rhombohedral Co4NiVS8 [R3m, no. 160] was studied in DFT-HSE06 (remark: doubtful), where its theoretical band gap equals 0.53 eV.

Within DFT-PBEsol, tetragonal SrLaN [P4/nmm, no. 129] is found to have a volume of 29.0 Å³ per atom.

Within DFT-HSE06, tetragonal MgZrZn [P4/nmm, no. 129] is found to have a formation energy of -0.13 eV per atom.

Within DFT (LDA), tetragonal Re6IrCo [P4/mmm, no. 123] is found to have a density of states within about 0.2 eV of the Fermi level of 0.810 states/eV per atom.

tetragonal Co2PtPd [P4/mmm, no. 123] was studied in SevenNet-l3i5 (machine-learned potential), where its elastic constant C44 equals 99.48 GPa, its Poisson's ratio (Hill average) equals 0.317, its longitudinal speed of sound in a polycrystal equals 4.778 km/s, its transverse speed of sound in a polycrystal equals 2.476 km/s and its elastic Debye temperature equals 346.4 K.

hexagonal YCuPb [P6_3/mmc, no. 194] was studied in DFT-PBEsol, where its density of states within about 0.2 eV of the Fermi level equals 0.356 states/eV per atom.

orthorhombic MnAg5 [Amm2, no. 38] was studied in DFT-PBEsol (remark: not the ground state), where its net magnetic moment equals 0.69 μB per atom.

Within DFT-PBEsol, La8IrRuZn6 [Cmmm] (at 2 GPa) is found to have a volume of 23.5 Å³ per atom.

tetragonal Ti3Sb4 [I4/mmm, no. 139] was studied in vdW-DF2 (remark: doubtful: it includes the strain energy of another functional's geometry), where its formation energy equals 0.04 eV per atom.

Within DFT (LDA), Fe2Ni [P-3m1] (-1% biaxial strain in the (11-20) plane) is found to have a net magnetic moment of 1.59 μB per atom.

D022-TiNi3 was studied in RPA@r2SCAN, where its formation energy equals -0.38 eV per atom. In experiments on TiNi3 (P63/mmc), the formation enthalpy is -140.3 kJ/mol, or -0.3635 eV/atom.

Within DFT-HSE06, monoclinic RbCN [Cc] (at 0.5 GPa) is found to have a theoretical band gap of 6.77 eV.

Within DFT-r2SCAN, half-Heusler YNiBi ((001) in-plane biaxial strain of -2%) is found to have a density of 9.098 g/cm³, a mean distance to the nearest neighbour of 2.765 Å, a shortest distance from Bi to its first shell of neighbours of 2.765 Å, a longest distance from Bi to its first shell of neighbours of 2.765 Å and a strain normal to the (001) plane of 0.986 %.

trigonal Zr3NbMg2C2 [P3m1, no. 156] (P3m1 site ordering, fraction of unlike pairs = 17%) was studied in DFT (LDA), where its density of states within about 0.4 eV of the Fermi level equals 0.760 states/eV per atom.

Within DFT-PBEsol, hexagonal Co4PtNi [P-6m2, no. 187] is found to have a density of states within about 0.2 eV of the Fermi level of 0.776 states/eV per atom, a spin polarisation near the Fermi level of -57.58 %, a shear modulus (Hill average) of 116.7 GPa, a Young's modulus (Hill average) of 301.3 GPa, an elastic constant C11 of 424.1 GPa and an elastic constant C12 of 168.7 GPa.

Within vdW-DF3-opt2, trigonal TiMoTaC3 [P3m1, no. 156] (external pressure of 12 GPa) is found to have a volume of 10.1 Å³ per atom.

Within DFT-PBEsol, hexagonal Zr6RuCd2 [P-62m, no. 189] (remark: without LO-TO splitting) is found to have a highest zone-center phonon frequency of 196 cm⁻¹.

orthorhombic ordered Mg0.25Zn0.75Se0.5Te0.5 [Pmm2, no. 25] was studied in DFT-PBEsol (remark: doubtful), where its static dielectric constant equals 10.4.

rhombohedral Al5Ga2P6As [R3m, no. 160] was studied in AM05, where its theoretical band gap equals 1.29 eV.

Hf2NbVO8F2 [Cm] (at 2 GPa) was studied in DFT-r2SCAN, where its density equals 5.800 g/cm³, its mean distance to the nearest neighbour equals 1.841 Å, its shortest distance from Hf to its first shell of neighbours equals 2.005 Å and its change in volume equals -16.16 %.

cubic SrB6 (strontium hexaboride) [Pm-3m, no. 221] (uniaxially strained by -0.75% along [110]) was studied in PET-OMat-S (machine-learned potential), where its volume equals 10.5 Å³ per atom.

Li4Nb4SO7 [Cm] (+2.25% biaxial strain in the (001) plane, other dimensions held) was studied in DFT-r2SCAN, where its hole mass (harmonic mean over directions) equals 0.725 m_e, its energy relative to the unstrained cell equals 10.05 meV/atom and its mean in-plane stress, positive in tension equals 6.919 GPa.

Within r2SCAN+D3(BJ), monoclinic ZrPt2S6 [C2/m, no. 12] is found to have a theoretical band gap of 1.04 eV.

rhombohedral Sc2CI2 [R-3m, no. 166] (C2/m before relaxation) was studied in SCAN+rVV10, where its volume equals 23.3 Å³ per atom.